1. vanadium on W's site in free-standing monolayer 2H-WSe2: r2SCAN+rVV10 (remark: not checked against measurements) ΔHf of the neutral defect from bcc V and bcc W -0.30 eV
2. substitutional defect Ti_Mo in an unsupported 2H-MoS2 sheet one monolayer thick: r2SCAN+rVV10 (remark: a lower bound, as the guest's own compounds aren't counted; not checked against measurements) neutral defect formation energy under Mo-rich conditions, with μ_Ti referenced to hcp Ti -0.21 eV, neutral defect formation energy under S-rich conditions, with μ_Ti referenced to hcp Ti -2.99 eV
3. Cl on S's site beside Cl on S's site in the same plane in free-standing monolayer 2H-WS2: DFT-HSE06 (remark: not checked against measurements) neutral formation energy from Cl2 gas and α-S 3.35 eV